At the HSE level, the hafnium-germanium pair (Hf$_\text{Si}$–Ge$_\text{Si}$) in quartz (SiO$_2$) [P3$_2$21, No. 154] (charge -1, spin 1/2, about C1 symmetry, nucleus: O with 1 Si at 1.59 Å and 1 Ge at 1.81 Å, 1.81 Å from the atom with the most spin) (remark: a lower, rearranged state exists) shows a p-orbital spin population in the atom's PAW sphere of 0.032 electrons.

At the r²SCAN level, an O atom (bonded to 2 In and 1 Zn; 3.24 Å from the defect) at an O vacancy holding two H (charge 0; as two H on metals; the missing O was bonded to 2 In and 2 Zn; nearest metals Zn at 2.1 Å, In at 2.3 Å, In at 2.5 Å, In at 3.0 Å and Zn at 3.3 Å) in non-crystalline In-Zn oxide of metal composition In:Zn = 2:1 (remark: such values missed their lab check; a learned potential made the glass; includes a lasting rearrangement of the glass) shows a nuclear quadrupole coupling constant C_Q of ¹⁷O of 5.80 MHz and a η$_Q$ of 0.76.

According to B3LYP-D4/C-PCM, the second transition state in the aqueous cleavage of the Ge-N bond of GeF3-NHGe(OH)3 (a cluster model of the oxidised surface of a nitride of Ge) by OH⁻ (3 further explicit waters, etchant at 1 mol/L, associative path; at this point: 2 H transfers) has a Ge–N(leaving group) distance of 1.815 Å and an imaginary frequency magnitude of 905 cm⁻¹.

According to rev-vdW-DF2, an ordered monolayer of the sulfonic acid C10H5F17O3S (R-SO3H → RSO3* + H*, R = 1H,1H,2H,2H-perfluorodecyl, H* on a surface anion) on bare hexagonal La2O3(0001) (2.99 molecules per nm², 2 per cell) (remark: this kind of calculation missed its lab check; includes a rearrangement of the surface) has a SAM thickness (uncoated surface's top atom to molecules' top atom, H atoms excluded) of 13.2 Å.

At the r2SCAN-D4//ωB97X-D3(BJ) level, the encounter complex in the gas-phase protolytic reaction of Ta(OH)$_3$I$_2$ with H$_2$O yielding Ta(OH)$_4$I and HI (S = 0) (remark: not checked against measurements) shows an enthalpy minus the summed enthalpies of the isolated reactants, all at 298 K of -57.4 kJ mol⁻¹.

According to rev-vdW-DF2, CH$_3$CH$_2$OH adsorbed on the Ru(0001) surface precovered with 11.8 × 10^14 F atoms/cm² (supercell area of 1.02 nm²) (remark: this method missed its lab check on clean surfaces) has an E$_{ads}$ (negative if bound) of -1.56 eV and a weakening of adsorption relative to the clean surface (positive if weaker) of -0.73 eV.

At the HISS + transition-state theory with a kT/h prefactor level, a near-interface Si-N bond (regular, non-defective) in Si$_3$N$_4$ on polar-face Al$_{0.25}$Ga$_{0.75}$N (1.1 Å into the amorphous Si3N4 from interface 2, the N face, (000-1), of Al0.25Ga0.75N against Si3N4, total charge 0, reaction: Si-N + HF → Si-F + H-N) (remark: one path at one site in one model; the bonds that change differ from those named; may include a change elsewhere in the stack; not checked against measurements) shows a log₁₀ of the forward reaction rate (s⁻¹) including zero-point energy at 125 °C of -25.8, a log₁₀ of the forward reaction rate (s⁻¹) including zero-point energy at 400 °C of -9.7, a log10 of the ZPE-corrected reverse rate constant in s⁻¹ at 125 °C of -35.1 and a log10 of the ZPE-corrected reverse rate constant in s⁻¹ at 400 °C of -15.3.

At the LAK on r2SCAN geometries level, an O atom (bonded to 2 In and 3 Zn at 1.97 to 2.61 Å) in non-crystalline In-Zn oxide of metal composition In:Zn = 5:1 (pristine, quenched model 5) (remark: such values missed their lab check; a learned potential made the glass) shows a nuclear quadrupole coupling constant C_Q of ¹⁷O of 1.22 MHz.

At the r²SCAN level, Si_Al substitutional defect at a 30° Shockley partial with Al core in AlSb [F-43m, No. 216] (Burgers vector 1/6⟨112⟩, line along ⟨110⟩, glide plane (111), core structure: glide set, with its core atoms paired along the line, one defect per 17.5 Å of line) (remark: this method missed its lab check in Si; includes the potential of a charged line, which depends on the cell) shows a dislocation binding energy for a Fermi level 0.14 eV above the valence band maximum, positive if attractive of 0.86 eV and a dislocation binding energy for a Fermi level 1 eV above the valence band maximum, positive if attractive of 0.86 eV.

At the ωB97X-D3(BJ) level, the gas-phase abstraction Ru(cod)(CO)3 + H → Ru(cyclo[CH2CH2CHCHCH2CHCHCH])(CO)3 + H2 (cod: 1,5-cyclooctadiene) shows a reacting C-H bond length in reactant 1 of 1.10 Å, a C-H Mayer BO (reacting bond, reactant 1) of 0.94, a net charge on the Ru atom in reactant 1 by Hirshfeld partitioning of 0.27 e and a first-reactant Hirshfeld net charge on the reacting C of -0.07 e.

According to RPBE on r2SCAN geometries, magnesium diffusion by exchange with a vacancy in HfC [Fm-3m, No. 225] (substituting for Hf, as a complex with a vacant Hf site) (remark: not checked against measurements; a lower path may be missing; activation energies built on it missed their lab check) has a migration barrier in all three dimensions of 4.78 eV and an E$_{saddle}$,max (solute hops) − E$_{min}$ (solute–vacancy pair) of 2.32 eV.

At the RPBE on r2SCAN geometries level, manganese diffusion by exchange with a vacancy in IrSi [Pnma, No. 62] (Ir-site species + V_Ir pair, cell setting with b < a < c) (remark: not checked against measurements; activation energies built on it missed their lab check) shows a diffusion barrier along [010] of 2.43 eV, an upper-bound activation energy for migration in three dimensions of 2.75 eV and an E$_{saddle}$,max (solute hops) − E$_{min}$ (solute–vacancy pair) of 2.43 eV.